Formula	Space group	Theory	Net moment [μB per atom]
monoclinic AgPbZn<sub>2</sub>As<sub>3</sub>O<sub>12</sub>	C2/c, no. 15	r2SCAN	0.00